DFT results

monoclinic Ac4AgO7 (actinium silver oxide) in C2/m was studied in r2SCAN, where its nearest neighbours (Ag–O) equals 2.11 Å and its nearest neighbours (Ac–O) equals 2.39 Å.
tetragonal Y2MgSe4 (yttrium magnesium selenide) in I-42d was studied in r2SCAN, where its nearest neighbours (Mg–Se) equals 2.61 Å and its nearest neighbours (Y–Se) equals 2.83 Å.
trigonal CsRb3Zn2F9 (cesium rubidium zinc fluoride) in P-3m1 was studied in r2SCAN, where its nearest neighbours (Zn–F) equals 1.92 Å, its nearest neighbours (Rb–F) equals 2.86 Å and its nearest neighbours (Cs–F) equals 2.87 Å.
Within r2SCAN, monoclinic LaGeN2 in C2/c is found to have a nearest neighbours (Ge–N) of 1.86 Å and a nearest neighbours (La–N) of 2.36 Å.